formula	system	theory	remark	result
AlN (aluminum nitride)	zinc at the aluminum position next to lithium at the aluminum position, ground-state configuration in each charge state	DD-r²SCAN	the pair may not be bound; not checked against measurements	lowest principal value of the elastic dipole (positive if it expands the crystal) (charge -2, Fermi level at the valence band top) -4.2 eV; middle principal value of the elastic dipole (positive if it expands the crystal) (charge -2, Fermi level at the valence band top) 20.2 eV; highest principal value of the elastic dipole (positive if it expands the crystal) (charge -2, Fermi level at the valence band top) 20.4 eV
gas-phase protolysis Mo(N(CH3)2)4 + (CH3)3CNH2 → Mo((CH3)3CNH)(N(CH3)2)3 + HN(CH3)2	-	ωB97X-D3(BJ)	-	Mo-N distance (reacting bond in the first reactant) 1.93 Å; Mo-N Mayer bond order (reacting bond in the first reactant) 0.96; Hirshfeld charge on the Mo in the first reactant 0.64 e; H-N distance (reacting bond in the second reactant) 1.02 Å; H-N Mayer bond order (reacting bond in the second reactant) 0.99